First-principles data

Q: What does PBEsol give for a neutral phosphorus-site vacancy (site 2 of 2) in GaAl6P3As4 [P-1] (28-atom cell, μi = μi(pure element))?
A: The defect formation energy is 1.09 eV.

Q: What does r²SCAN give for neutral nickel on the aluminum site (14-fold site) in MgNi4Al8 [C2/m] (26-atom cell, μi = μi(pure element))?
A: The defect formation energy is 0.18 eV.

Q: What does r²SCAN give for a neutral bismuth-site vacancy in BiSb2Te4 [R-3m] (28-atom cell, μi = μi(pure element)) (remark: doubtful: it includes the strain energy of another functional's geometry)?
A: The defect formation energy is -0.94 eV.

Task: estimate the LDA result for a neutral zirconium-site vacancy in HfZrC [P3m1] (27-atom cell, μi = μi(pure element)) (remark: doubtful: it includes the strain energy of another functional's geometry).
Answer: defect formation energy 5.08 eV

Q: What does r²SCAN give for a neutral scandium-site vacancy in ScFeSi [P4/nmm] (24-atom cell, μi = μi(pure element))?
A: The defect formation energy is 3.51 eV.

Task: estimate the PET-MAD-S 1.6 (machine-learned potential) result for a neutral yttrium-site vacancy (5-fold site) in Y8NSe3S3 [R-3m] (30-atom cell, μi = μi(pure element)).
Answer: defect formation energy 1.28 eV

Q: What does r2SCAN-L give for a neutral As vacancy (next to 6 Nb) in TaNb7As3P5 [C2] (32-atom cell, from the pure elements) (remark: doubtful: it includes the strain energy of another functional's geometry)?
A: The defect formation energy is 3.71 eV.

Task: estimate the BEEF-vdW result for a neutral lead-site vacancy (next to 2 S, 3 Se and 1 Te) in Pb6S2Se3Te [P-1] (36-atom cell, μi = μi(pure element)) (remark: doubtful: it includes the strain energy of another functional's geometry).
Answer: defect formation energy 2.14 eV

Q: What does PBEsol give for a neutral sulfur-site vacancy (site 6 of 6) in Hg5ZnS6 [P3m1] (36-atom cell, μi = μi(pure element))?
A: The defect formation energy is 1.35 eV.

Task: estimate the PBEsol result for a neutral iridium self-interstitial in BaPtIrGe2 [I-4m2] (25-atom cell, μi = μi(pure element)).
Answer: defect formation energy 1.77 eV

Task: estimate the r²SCAN result for a neutral manganese-site vacancy in FrMnF3 [Pm-3m] (30-atom cell, μi = μi(pure element)).
Answer: defect formation energy 2.84 eV

Q: What does WC give for neutral lithium at an interstitial site in Ba2SiS4 [P21/m] (28-atom cell, μi = μi(pure element)) (remark: doubtful: it includes the strain energy of another functional's geometry)?
A: The defect formation energy is 0.53 eV.

Q: What does HSE06 give for a neutral Ga interstitial in In3Ga2Al2As7 [P1] (28-atom cell, from the pure elements) (remark: doubtful: it includes the strain energy of another functional's geometry)?
A: The defect formation energy is 3.12 eV.

Task: estimate the optB88-vdW result for neutral aluminum at an interstitial site in orthorhombic Cd2SnO4 (28-atom cell, μi = μi(pure element)) (remark: doubtful: it includes the strain energy of another functional's geometry).
Answer: defect formation energy 0.88 eV

Q: What does r²SCAN give for a neutral rhodium-site vacancy (next to 6 Ga, 6 Rh and 2 Sc) in ScRh4Ga3 [Pmmm] (32-atom cell, μi = μi(pure element))?
A: The defect formation energy is 1.78 eV.

Q: What does r²SCAN give for a neutral yttrium-site vacancy (14-fold site) in Y6FeIn2 [P-62m] (27-atom cell, μi = μi(pure element)) (remark: doubtful: it includes the strain energy of another functional's geometry)?
A: The defect formation energy is 1.57 eV.